First-principles data

crystal & case & method & remark & sphere-projected s population difference for the same atom (defective minus defect-free) \\
\hline
low-density amorphous InGaZnO4 (5.24 g/cm³) & In atom (with a share of the trapped electrons; neighbours O at 2.11, 2.15 and 2.18 Å; nearest metal Zn at 2.60 Å; 2.73 Å from the defect) at interstitial H (charge -1; as a hydroxyl; nearest metals Ga at 2.5 Å, Zn at 2.5 Å, In at 2.7 Å, Zn at 3.0 Å and In at 3.1 Å) & r²SCAN & a learned potential made the glass; it may ionize in a larger cell; metals trap two of the electrons, and in HSE06 such forms are almost never as stable as charge +1; includes a lasting rearrangement of the glass & 0.21 \\